Computed values

| Crystal | System | Method | Remark | Bonded C–N distance [Å] | C–C bond length [Å] | Height along the surface normal, measured from the adsorbate-free slab's topmost heavy atom [Å] |
|---|---|---|---|---|---|---|
| Ru(0001) fully covered with fcc-site H | C atom (in C12H31MoN4, which has no bond to the surface; bonded to N and 3 C; one of 2 alike) of reacted Mo(NtBu)2(NMe2)2 (turned into C12H31MoN4 (with H from the slab, with no bond to the surface)), at a coverage of 0.63/nm² | r²SCAN+rVV10 | other products may be lower | 1.45 | 1.53 | 4.7 |